Simulation summary

| compound | space group | method | energy of mixing ΔE_mix (reference states: BeRuSi and BeFeSi, both in space group I4mm) [meV atom⁻¹] |
|---|---|---|---|
| orthorhombic Be2FeRuSi2 | Amm2, No. 38 | RPA@r2SCAN | 28.82 |